Simulation summary

According to DFT (r2SCAN), an In atom (with a share of the trapped electrons; neighbours O at 2.12, 2.13, 2.15 and 2.16 Å; nearest metal In at 2.84 Å; 2.08 Å from the defect) at an O vacancy (charge 0; the missing O was bonded to 3 In; nearest metals In at 1.4 Å, In at 2.1 Å, In at 2.2 Å, Ga at 3.1 Å and Zn at 3.3 Å) in amorphous multicomponent oxide with In, Ga and Zn cations in a mole ratio of 2:3:1 (remark: such values missed their lab check, which had only other elements; a learned potential made the glass) has a quadrupole coupling C_Q of ¹¹⁵In of -166 MHz and a field-gradient asymmetry η of 0.72.